Computed values

Formula & System & Theory & Remark & Solution energy (taking up monoclinic NbON and giving off monoclinic ZrO2) [eV per Nb] & Change on doping in the vacuum-level step (face near the dopants minus far face) [eV] \\
\hline
unsupported (100) nanosheet comprising 6 cationic layers of orthorhombic Pca21-ZrO$_2$ & c-polar, 1×2 surface cell (51 Å²), clean faces, 1 Nb_Zr + 1 N_O, both at the outermost cation layer & r2SCAN on r2SCAN+rVV10 geometries & not checked against measurements & -0.200 & -0.21 \\